First-principles data

DFT-r2SCAN gives an O atom (neighbours Zn at 1.92 Å (which has 4 O), Zn at 2.03 Å (4 O), In at 2.17 Å (6 O), In at 2.23 Å (6 O); 2.58 Å from the defect) at an O vacancy holding one H (charge +1; as H on metal; the missing O was bonded to 1 Ga and 2 Zn; nearest metals Ga at 1.7 Å, Zn at 2.2 Å, Zn at 2.3 Å, Ga at 3.2 Å and Ga at 3.4 Å) in InGaZnO4 with an amorphous structure (remark: such values missed their lab check; a learned potential made the glass) a quadrupole coupling C_Q of ¹⁷O of 2.31 MHz and a field-gradient asymmetry η of 0.25.